Calculations on an As dangling bond (backed by one Al, one Ga and one In) with O in place of the As near the interface of Al2O3 on As-terminated In0.5Ga0.5As(001) (at a depth of 1.1 Å in In0.5Ga0.5As, measured from interface 1 between its upper As-terminated (001) face and Al2O3) with HISS (remark: one site in one model; not checked against measurements) yield a passivation reaction energy (negative if exothermic) exchanging atoms with O2 molecules and grey As (Fermi level at mid-gap of In0.5Ga0.5As) of -2.79 eV.